r²SCAN gives substitutional Al on the Ru site at the RuAl(110)/Ti(0001) coincidence interface (one antisite atom per 1.26 nm², matched at 10:18 surface cells, rotated by 5.3°, Ti strained by -2.2% and -4.2%) (remark: not checked against measurements; an idealized interface, with no sites tried inside the Ti; a lower structure may exist; a lower, rearranged form isn't counted) an impurity segregation energy at the most favourable site with respect to a substitutional lattice site in bulk RuAl (negative = exothermic) of 0.24 eV.

r²SCAN gives RuAl (CsCl prototype), Σ3 (112)[1-10] symmetric tilt grain boundary, Sn on Ru site (substituting on the most open Ru site, one solute atom per 0.87 nm²) (remark: not checked against measurements; the host has moments that may be an artifact) an E$_{seg}$ relative to a substitutional site in bulk RuAl (negative if bound) of -0.25 eV.

r²SCAN gives substitutional Mn on Al sites at the RuAl(110)/3C-SiC(111) interface (Si-terminated SiC) (substituting for Al 3.1 Å from the interface plane, one solute atom per 1.64 nm², matched at 13:20 surface cells, rotated by 16.1°, SiC strained by 0.8% and -1.3%) (remark: not checked against measurements; an idealized interface, with no sites tried inside the SiC) an E$_{seg}$ relative to a substitutional site in bulk RuAl (negative if bound) of 0.00 eV.

r²SCAN gives P substitution for Ru at the coincidence-lattice interface between RuAl(110) and O-terminated α-quartz SiO$_{2}$(0001) (substituting on the most open Ru site, one solute atom per 1.26 nm², matched at 10:6 surface cells, rotated by 0°, SiO2 strained by 1.1% and -1%) (remark: not checked against measurements; an idealized interface, with no sites tried inside the SiO2; the partner has distorted; may not be fully relaxed; the host has moments that may be an artifact; the interface was relaxed in a higher electronic state) an E$_{seg}$ relative to a substitutional site in bulk RuAl (negative if bound) of -2.98 eV.